bimolecular surface reaction of Al(CH₃)₃F and MoF₅ adsorbates to Al(CH₃)₂F and Mo(CH₃)F₅ adsorbates on the (110) face of molybdenum by rev-vdW-DF2 (remark: this method missed its lab check; the barrier may be far too high, as the path may not begin at the reactant's lowest pose; only an estimate, as no saddle converged; a reactant or product has no intact minimum) => E_TS − E_IS, with the reactants adsorbed separately as the initial state 1.65 eV
Ag at the Cu/TiN coincidence phase boundary with (111) planes facing each other and Ti-terminated TiN, substitutional at the Cu site under greatest compression, 0.66 nm² per solute, 4:3 supercell matching, rotation 30°, in-plane strain in TiN of -2.4% and -2.4% by r2SCAN (remark: not checked against measurements; an idealized interface, with no sites tried inside the TiN) => dopant or impurity segregation energy, bulk Cu substitutional site as zero (negative if trapped) 0.00 eV
interstitial H near the interface of Si3N4 on the polar faces of GaN, 2.5 Å into the amorphous Si3N4 from interface 2, the N face, (000-1), of GaN against Si3N4, bonded to 1 N at charge +1, bonded to 1 Si at charge -1, Fermi level at the VBM of GaN, against H2 molecules by HSE06 (remark: one site in one model; the H stays a proton, with its electrons on the stack's own atoms; not checked against measurements) => defect formation energy in charge state 0 0.57 eV
methylated amorphous SiO2 (a model of SiOCH), with 2.8 Si-CH3 and 1.4 OH per nm², reaction O-[C4H12NSi]* + Hf(NMe2)4 → O-Hf(NMe2)3* + [C4H12NSi]NMe2 (Hf(NMe2)4 = tetrakis(dimethylamido)hafnium) at a full inhibitor layer of bis(dimethylamino)dimethylsilane (bound by SiMe2(NMe2)2 + H* → SiC4H12N* + C2H7N; 0.7 per nm²), 1.45 nm² cell, gas at 10 Pa by transition-state theory on HSE06-D3(BJ)//r2SCAN+rVV10 (remark: not checked against measurements; one patch of a glass that a learned potential made; the slab may have a lower form; with estimated vibrations) => log10 of the net rate per site in s⁻¹ at 150 °C, ignoring competing reactions -23.2, log10 of the net rate per site in s⁻¹ at 250 °C, ignoring competing reactions -19.8, log10 of the net rate per site in s⁻¹ at 350 °C, ignoring competing reactions -17.5
one Cu atom on free-standing monolayer 1T-PtSe2 with two Se vacancies, one in each face and as close as they can be, at the transition state for passing through by r2SCAN+rVV10 => atom–sheet distance, measured from the sheet's mid-plane 0.60 Å, Bader charge of Cu 0.36 e, Hirshfeld spin population of Cu, N↑ − N↓ 0.06 μB, total spin magnetic moment 1 μB, distance of closest approach between Cu and Pt atoms 2.35 Å, distance of closest approach between Cu and Se atoms 2.46 Å
amorphous HfO₂ surface with OH at an areal density of 6.7 nm⁻², surface O atom (bonded to H and 3 Hf; 3.2 Å below the adsorbate-free surface's top heavy atom) beside reacted HI (split into I (on Hf) and H (on O)), areal coverage of 0.84 per square nanometer by PBEsol ΔSCF on r2SCAN+rVV10 geometries (remark: its lab check passed, but had no case like this; one small patch, and a learned potential made the glass; other products may be lower) => BE(O 1s) relative to E_vac of the surface prior to adsorption (single-line experimental calibration) 536.64 eV, O 1s relative binding energy (substrate line set to zero) 2.12 eV
initially bare Ge(100), with buckled dimers (p(2×2)), after adsorbing 1.6 Br per nm², reaction HBr(g) → Br(surface) + 1/2 H2(g), 1.28 nm² cell by HSE06//r2SCAN+rVV10 (remark: r2SCAN+rVV10 missed its lab check on metals) => integral reaction energy at this coverage, averaged from zero coverage -1.30 eV
Ru(CO)₂* → Ru(CO)* + CO* on Ru/Si-terminated RuSi(110) with the CsCl structure by rev-vdW-DF2 => TS Ru···C distance (bond cleavage) 2.29 Å, ν_imag of the transition state (magnitude, slab frozen) 100 cm^-1, total net Bader charge of the adsorbed species in the TS geometry -0.91 e, ZPE correction to E_a,fwd -0.04 eV
Al/Sc-terminated Al₃Sc(111) with adsorbed AlCl₂ by RPBE//rev-vdW-DF2 (remark: the same calculation in rev-vdW-DF2 missed its lab check) => E_form (ref. Al(s), HCl(g), H₂(g)) -2.71 eV
gas-phase reaction Zn(mmp)2 → Zn(mmp) + mmp, mmp: 1-methoxy-2-methyl-2-propoxo by a collision-limit estimate on PBE0-D3(BJ) (remark: not checked against measurements) => log10 k_∞ (s⁻¹), upper bound, 200 °C -20.2, log10 k_∞ (s⁻¹), upper bound, 300 °C -12.9, log10 k_∞ (s⁻¹), upper bound, 400 °C -7.8
amorphous indium gallium zinc oxide with an atomic ratio of In:Ga:Zn = 1:2:1, O atom (bonded to 1 In, 1 Ga and 2 Zn at 1.95 to 2.15 Å), undefected host, quenched structure no. 3 by HSE06 on r2SCAN geometries (remark: such values missed their lab check; a learned potential made the glass) => ¹⁷O NMR quadrupolar coupling parameter C_Q 2.46 MHz
regular As-As bond with added 2 H near the interface of Al2O3 on As-terminated In0.5Ga0.5As(001), 1.2 Å inside the In₀.₅Ga₀.₅As from interface 1, where its top As-terminated (001) surface meets Al₂O₃ by TASK (remark: one site in one model; shallow levels aren't counted; includes a wider rearrangement of the stack) => stable defect charge at E_F − E_V = 0, with E_V that of In₀.₅Ga₀.₅As 2 e, q (E_F at In₀.₅Ga₀.₅As CBM) 0.00 e
glassy Si₃N₄, one Ar atom, site of lowest insertion energy in one supercell, nearest atom of the unperturbed glass 2.66 Å from its center, tightest contact Ar–N 2.79 Å by rev-vdW-DF2 on r2SCAN+rVV10 geometries (remark: not checked against measurements; a learned potential made the glass) => E(host + dissolved gas) − E(host) − E(free gas) 1.02 eV
gas-phase reaction WMe6 + H2O → WMe5(OH) + CH4 by transition-state theory on r2SCAN-D4//PBE0-D3(BJ) (remark: not checked against measurements; the barrier from the reactants' complex may be much higher) => log10 of the pseudo-first-order rate constant in s⁻¹ at 100 Pa of co-reactant and 200 °C -1.8, log10 of the pseudo-first-order rate constant in s⁻¹ at 100 Pa of co-reactant and 300 °C -1.2, log10 of the pseudo-first-order rate constant in s⁻¹ at 100 Pa of co-reactant and 400 °C -0.7
bare α-Al2O3(0001), F atom (bonded to Al of the surface; 2.3 Å above the adsorbate-free surface's top heavy atom) of reacted WF6 (split into F4W (on Al and O) and 2 × F (on Al)), coverage 0.73 per nm² by PBEsol ΔSCF on r2SCAN+rVV10 geometries (remark: not checked against measurements; other products may be lower) => ΔBE(F 1s) vs. F bonded to W in WF₆(g) -3.94 eV
Zn(CH₃CH)(C₂H₅) + CH₄ abstraction channel of the gas-phase Zn(C₂H₅)₂ + CH₃ reaction by r2SCAN-D4//ωB97X-D3(BJ) => heat of reaction ΔH at 298 K -43.6 kJ mol⁻¹
the gas-phase dissociative electron attachment e⁻ + GeMe3(NC4H8) → GeMe2(NC4H8) + CH3⁻, ligand: pyrrolidino by B2GP-PLYP-D3(BJ)//ωB97X-D3(BJ) (remark: not checked against measurements) => reaction threshold energy from thermochemistry at 0 K 3.31 eV
Al₂O₃/Al₀.₂₅Ga₀.₇₅N(0001) stack, O atom (bonded to 3 Al at 1.83 to 1.90 Å; 2.5 Å from the defect's centre; 1.3 Å into the amorphous Al2O3 from the interface at the N face (000-1) of Al0.25Ga0.75N) at an O vacancy (charge 0; 3.2 Å into the amorphous Al2O3 from the interface at the N face (000-1) of Al0.25Ga0.75N) in a stack by PBEsol ΔSCF on HSE06 geometries (remark: atoms' shifts narrowly missed their lab check; one small model of the interface; the glass has partly ordered) => O 1s core-level shift relative to the same atom in the defect-free structure -0.04 eV, O 1s ΔBE, initial-state part (with defect minus without, same atom) 0.16 eV, core-hole screening contribution to the O 1s shift with respect to the same atom in the absence of the defect -0.20 eV
clean Ru(0001), (1-ethyl-1,4-cyclohexadiene)(ethylbenzene)ruthenium adsorbed, 1.01 nm² periodic slab model by rev-vdW-DF2//r2SCAN+rVV10 (remark: this method missed its lab check on desorption; crowded by its periodic images; the adsorbed molecule has a nearly broken bond) => adsorption energy for molecular (undissociated) adsorption, negative if favourable -2.82 eV
an adatom of Ru on free-standing monolayer 2H-WSe2 by r2SCAN+rVV10 => ground-state charge for electron chemical potential at midgap 0.00 e
wurtzite aluminium nitride, arsenic at the aluminum position, charge -1, spin 1/2, about Cs symmetry, nucleus: Al with 4 N at 1.82 to 1.91 Å, 3.43 Å from the atom with the most spin by PBEsol on HSE06 geometries (remark: this charge is never the stable one) => e²qQ/h of ²⁷Al -4.30 MHz, spin density integrated over the atom's Voronoi cell 0.010 electrons
gaseous CHFBr, name: bromofluoromethyl radical by B2GP-PLYP-D3(BJ)//ωB97X-D3(BJ) => adiabatic ionization energy (AIE) 8.29 eV
the reaction CH2NH2* → CH2NH* + H* on Sc/Si-terminated ScSi(010) (axes c < a < b) by harmonic transition-state theory on optB88-vdW//rev-vdW-DF2 (remark: the same calculation in rev-vdW-DF2 missed its lab check on barriers) => log10 of the forward rate constant in s⁻¹ at 200 °C 3.6, log10 of the forward rate constant in s⁻¹ at 300 °C 5.3, log10 of the forward rate constant in s⁻¹ at 400 °C 6.4, log10 k_b (s⁻¹ per site, unit coverages) at 300 °C 2.7
Zn(CF₃)⁻ formation by electron attachment to gas-phase ZnH(CF₃) with loss of a neutral hydrogen atom by r2SCAN-D4//ωB97X-D3(BJ) (remark: not checked against measurements) => reaction threshold energy from thermochemistry at 0 K 1.63 eV